Within r²SCAN+rVV10, monoclinic BaSi6 (C2/m) is found to have a maximum Drude plasma frequency of 1.57 eV and an ωp,max/ωp,mid of 1.3.
Nb2BeB2 (P4/mbm) was studied in r2SCAN meta-GGA, where its cell volume per atom equals 11.0 Å³ per atom.